Simulation summary

F⁻-induced Si–C bond rupture in SiF3-CH(SiH3)2 (a molecular model of SiC or SiCO) in aqueous media, 1 M etchant, 3 more waters treated explicitly, associative channel; ωB97M-V/SMD//B3LYP-D4 (remark: this method missed its lab check); overall free-energy barrier ΔG‡ (25 °C, largest climb from the reactants or any earlier minimum, even an off-pathway one): 117.6 kJ/mol; decadic logarithm of the Eyring–Polanyi rate per bond in s⁻¹ at 25 °C with etchant at 1 mol dm⁻³: -7.8; log_10 of the second-order transition-state theory rate constant per bond in M⁻¹ s⁻¹ (25 °C, dilute limit): -4.7
dissociative electron ionisation of an isolated CHFI2 molecule giving neutral CHI2, F⁺ and 2 outgoing electrons; ωB97M-V//ωB97X-D3(BJ); thermochemical threshold at 0 K: 21.90 eV
wurtzite Al0.67Sc0.33N with Zn on 8.33% of the cation sites and O on 8.33% of the anion sites, stress-free, one quasi-random Al28Sc16Zn4N44O4 cell; r²SCAN+rVV10; effective coordination number around Al: 4.0; average bond length of Al: 1.903 Å; effective coordination number around Sc: 4.1; average bond length of Sc: 2.072 Å; effective coordination number around Zn: 3.8; average bond length of Zn: 2.029 Å
second transition state in the aqueous cleavage of the Si-O bond of Si(OH)3-OSn(OH)3 (a cluster model of a silicate of Sn) by F⁻, 3 further explicit waters, etchant at 1 mol/L, associative path; at this point: 2 H transfers; B3LYP-D4/C-PCM; Si-O bond distance (bond to the leaving group): 1.733 Å; imag. freq. (abs. value): 1193 cm⁻¹
fcc Ir Σ7(321)[-111] symmetric tilt GB with B solute, interstitial occupancy, solute areal density of 3.62×10¹⁴ cm⁻²; r²SCAN + Landauer transport (remark: this method missed its lab check on pure metals' clean boundaries; may not be converged); segregation-induced change in GB specific resistance: -0.124 fΩ m²; area-normalized resistance: 0.631 fΩ m²; mean reflection coefficient for electrons: 55.9 %; Landauer conductance per unit cross-sectional area: 0.8847 ×10¹⁵ S/m²
gas-phase dissociative electron attachment e⁻ + GaMe(NH3) → Ga(NH3)⁻ (as loosely held pieces) + CH3; PBE0-D3(BJ)//ωB97X-D3(BJ) (remark: not checked against measurements); thermochemical threshold at 0 K: 2.38 eV
amorphous InGaZnO4 with a low mass density of 5.53 g cm⁻³, O atom (bonded to 4 In; 3.12 Å from the defect) at interstitial H (charge -1; as H on metal; nearest metals Zn at 1.7 Å, In at 1.9 Å, Zn at 3.0 Å, Ga at 3.3 Å and Ga at 3.5 Å); r2SCAN (remark: such values missed their lab check; a learned potential made the glass; usually not the lowest form at this charge); ¹⁷O C_Q: 3.10 MHz; η_Q: 0.49
rutile TiO2 (space group P42/mnm), Mo on Ti's site; r2SCAN (remark: the spin is unsure); Mo local moment for q = -1 (PAW sphere): 1.97 μ_B